First-principles data

With r²SCAN, we obtain for an O atom (bonded to 2 Ga and 2 Zn; 3.81 Å from the defect) at an O vacancy holding one H (charge -1; as H on metal; the missing O was bonded to 3 Ga; nearest metals Ga at 1.4 Å, Ga at 1.6 Å, Ga at 2.2 Å, Ga at 3.4 Å and Zn at 3.4 Å) in amorphous GaZnO_x (Ga/Zn = 2/1) (remark: not checked against measurements; a learned potential made the glass; metals trap two of the electrons, and in HSE06 such forms are almost never as stable as charge +1; without the cell's charged background, about 0.2 eV higher per unit of positive charge; with the core hole its sign may differ) an initial-state ΔBE(O 1s) vs. the O mean in the defect-free film of -0.59 eV and an initial-state chemical shift of the O 1s XPS binding energy from the same atom's defect-free value of -0.17 eV.
With r²SCAN, we obtain for an O atom (bonded to 2 In, 1 Ga and 1 Zn; 2.82 Å from the defect) at interstitial H (charge -1; as a hydroxyl; nearest metals In at 2.6 Å, In at 2.6 Å, Ga at 2.7 Å, Ga at 2.8 Å and In at 2.8 Å) in low-density amorphous InGaZnO₄ (5.24 g/cm³) (remark: not checked against measurements; a learned potential made the glass; metals trap two of the electrons, and in HSE06 such forms are almost never as stable as charge +1; without the cell's charged background, about 0.2 eV higher per unit of positive charge; with the core hole its sign may differ) an initial-state ΔBE(O 1s) vs. the O mean in the defect-free film of 0.41 eV and an initial-state chemical shift of the O 1s XPS binding energy from the same atom's defect-free value of -0.09 eV.
With r²SCAN, we obtain for an O atom (neighbours Zn at 2.03 Å (which has 4 O), Zn at 2.06 Å (4 O), Zn at 2.11 Å (5 O), In at 2.38 Å (6 O)) in amorphous In-Zn oxide (In:Zn = 1:2) (defect-free, quenched sample 1) (remark: not checked against measurements; a learned potential made the glass) an initial-state ΔBE(O 1s) vs. the O mean in the defect-free film of 0.26 eV.
With r²SCAN, we obtain for an O atom (bonded to 3 In; 3.80 Å from the defect) at an O vacancy holding two H (charge 0; as two H on metals; the missing O was bonded to 2 In, 1 Ga and 1 Zn; nearest metals Ga at 2.2 Å, Zn at 2.2 Å, In at 2.2 Å, In at 2.3 Å and In at 3.6 Å) in amorphous phase of In-Ga-Zn-O with 10:1:1 cation stoichiometry (remark: not checked against measurements; a learned potential made the glass; with the core hole its sign may differ) an initial-state ΔBE(O 1s) vs. the O mean in the defect-free film of -0.35 eV and an initial-state chemical shift of the O 1s XPS binding energy from the same atom's defect-free value of 0.07 eV.